Calculated properties

r2SCAN+rVV10 run on orthorhombic CsAgS (Cmcm) finished: mean refractive index change per unit pressure = 44.98 10⁻³ per GPa, maximum stress-optic coefficient = 29.5 per TPa, largest longitudinal-mode acousto-optic figure of merit = 86.13 10⁻¹⁵ s³/kg, maximum n⁷p²/(ρv) for Brillouin scattering = 814.8 10⁻⁹ m² s/kg
DFT (r2SCAN) run on tetragonal RbOCN (P4/nmm) finished: mean refractive index change per unit pressure = 20.16 10⁻³ per GPa, largest longitudinal-mode acousto-optic figure of merit = 11.84 10⁻¹⁵ s³/kg, maximum n⁷p²/(ρv) for Brillouin scattering = 388.5 10⁻⁹ m² s/kg
r2SCAN+rVV10 run on tetragonal Cs2SrH4 (I4/mmm) finished: mean refractive index change per unit pressure = 27.36 10⁻³ per GPa, maximum stress-optic coefficient = 9.34 per TPa, largest longitudinal-mode acousto-optic figure of merit = 14.83 10⁻¹⁵ s³/kg, maximum n⁷p²/(ρv) for Brillouin scattering = 222 10⁻⁹ m² s/kg
r2SCAN+rVV10 run on rhombohedral K4CdP2 (R-3m) finished: mean refractive index change per unit pressure = 1.26 10⁻³ per GPa, maximum stress-optic coefficient = 21.7 per TPa, largest longitudinal-mode acousto-optic figure of merit = 1.92 10⁻¹⁵ s³/kg, maximum n⁷p²/(ρv) for Brillouin scattering = 42.7 10⁻⁹ m² s/kg